DFT results

Formula	Symmetry	System	Functional	Remark	Result	expt.
AgMo3	P2/m	-	LAK	doubtful: it includes the strain energy of another functional's geometry	ΔEf 0.48 eV atom⁻¹	-
zinc-blende SiGe	F-43m	-0.75% biaxial strain in the (001) plane	GFN1-xTB (tight binding)	-	volume 23.0 Å³ per atom	-
KLaZr2Se6	P4/mmm	-	PBEsol	-	density 5.022 g cm⁻³; average nearest-neighbor distance 2.781 Å; unit-cell parameter a 5.171 Å; cell parameter along the c axis 10.32 Å; mean bond length between the Zr site and its 6 nearest neighbours 2.604 Å	-
Ga4PAs3	Pc	-	r²SCAN+rVV10	-	volume 21.9 Å³ per atom	-
ZnHgCdTe3	P3m1	-	PBE	-	ΔEf -0.34 eV atom⁻¹	-
LiNb2O5	Cmmm	-	optB88-vdW	-	average DOS within approximately ±0.2 eV of the Fermi level 0.207 states/eV per atom	-
OsBC	P-6m2	-	PBE	-	average DOS within approximately ±0.2 eV of the Fermi level 0.649 states/eV per atom; mean magnitude of the group velocity on the Fermi surface 5.393 10⁵ m/s	-
VLi7O6	R3	-	PBE	doubtful	electron effective mass m* 2.15 mₑ	-
Co6TiSi6	P6/mmm	in the TiCo6Ge6 lattice	PBEsol	-	calculated energy gap 0.00 eV	-
In2AlP2As	P3m1	-	PBE	doubtful	static dielectric constant 14.0	-
MoWS2Se2	-	free-standing 2D crystal	PET-OMat-S (machine-learned potential)	-	ΔEf -0.75 eV atom⁻¹	-
rutile chromium dioxide	P42/mnm	uniaxial strain ∥ [001]: +1%	PBEsol	-	net magnetic moment μ 0.67 μB per atom	unstrained CrO2 (P42/mnm): saturation moment per atom = 0.677 μB (extrapolated to 0 K)